A free-standing 0.6 nm diameter [110] nanowire of TaC (Fm-3m) (8 atoms per repeat, as Ta4C4) was studied in PBEsol on rescaled r2SCAN geometries (remark: not checked against measurements), where its E − E<sub>bulk</sub> per atom at 0 K equals 1.621 eV atom⁻¹ and its effective surface energy γ<sub>eff</sub> at 0 K (excess energy per nominal area) equals 3.53 J m⁻². β-Ga2O3 (C2/m) with Y on 8.33% of the Ga sites (3.2×10²¹ cm⁻³) (periodic array of neutral dopants, site beside 6 O, at the undoped r2SCAN lattice, no spin-orbit coupling) was studied in r2SCAN (remark: not checked against measurements), where its doping-induced valence band edge shift (aligned at the host cores) equals -0.053 eV, its valence-band-edge spectral weight after doping equals 88 %, its fraction of the valence band edge state on yttrium equals 0.7 %, its shift of the conduction band minimum on doping, referenced to the host atomic cores equals 0.276 eV, its unfolded weight at the conduction band edge E<sub>c</sub> equals 87 % and its percentage contribution of yttrium to the conduction band minimum (CBM) equals 2.0 %. Within RPBE//rev-vdW-DF2, the reaction Ir(hfac)(CO)2(g) + 5/3 O3(g) → Ir(s) + 5/2 CF2O(g) + 2 CO2(g) + 5/2 CO(g) + HF(g) (hfac: hexafluoroacetylacetonate) (remark: this method missed its lab check, putting depositions too far uphill) is found to have a ΔE<sub>elec</sub> of reaction of -11.54 eV, a ΔG<sub>rxn</sub> (200 °C, each gas at 1 bar) of -15.70 eV, a ΔG<sub>rxn</sub> (300 °C, each gas at 1 bar) of -16.51 eV and a ΔG<sub>rxn</sub> (400 °C, each gas at 1 bar) of -17.32 eV. Within RPBE on rescaled rev-vdW-DF2 geometries, outward diffusion of P at the Sc-terminated ScSi(010) surface (axes c < a < b, 1.7 P atoms/nm², from its most stable site 2.15 to 4.3 Å deep to that on the surface) (remark: not checked against measurements; run without spin, though it may be magnetic; the saddle leads to a state with a displaced host atom; not the effective barrier, as the route passes a lower minimum that would trap the atom) is found to have a saddle-point energy relative to the initial site, ZPE not included of 0.78 eV.